- TaNb5Ru4 (C2/m), 99Ru Mössbauer spectrum: r²SCAN mean isomer shift against Ru metal 0.03 mm/s
- HfTi2Ru3 (P4/mmm), 99Ru Mössbauer spectrum: r²SCAN mean isomer shift against Ru metal -0.01 mm/s
- NbV3Ru6 (P21/m), 99Ru Mössbauer spectrum: r²SCAN mean isomer shift against Ru metal 0.05 mm/s
- Y6Co2Ru (Immm), 99Ru Mössbauer spectrum: r²SCAN mean isomer shift against Ru metal -0.05 mm/s
- Ba4SmRu3O12 (Cm), 99Ru Mössbauer spectrum: r²SCAN mean isomer shift against Ru metal -0.11 mm/s
- Sc2Ru3Sn (Cmmm), 99Ru Mössbauer spectrum: r²SCAN mean isomer shift against Ru metal -0.40 mm/s
- GdRuO4 (P-1), 99Ru Mössbauer spectrum: r²SCAN mean isomer shift against Ru metal 0.04 mm/s
- TaNb2Ru3 (Pmma), 99Ru Mössbauer spectrum: r²SCAN mean isomer shift against Ru metal 0.01 mm/s
- Y2Ru (P-62m), 99Ru Mössbauer spectrum: r²SCAN mean isomer shift against Ru metal 0.17 mm/s
- Hf3NbRu4 (Pmmm), 99Ru Mössbauer spectrum: r²SCAN mean isomer shift against Ru metal -0.07 mm/s
- NbRu3P2 (Pmc21), 99Ru Mössbauer spectrum: r²SCAN mean isomer shift against Ru metal -0.44 mm/s
- La4Ru3 (C2/m), 99Ru Mössbauer spectrum: r²SCAN mean isomer shift against Ru metal 0.06 mm/s
- Ta2Ru3Sn2 (R3m), 99Ru Mössbauer spectrum: r²SCAN mean isomer shift against Ru metal -0.33 mm/s
- Ti2Ru3Sn (P4/mmm), 99Ru Mössbauer spectrum: r²SCAN mean isomer shift against Ru metal -0.25 mm/s
- Nb3Ru5B2 (P4/mbm), 99Ru Mössbauer spectrum: r²SCAN mean isomer shift against Ru metal -0.11 mm/s
- Ru4IrGa5 (P4/mmm), 99Ru Mössbauer spectrum: r²SCAN mean isomer shift against Ru metal -0.59 mm/s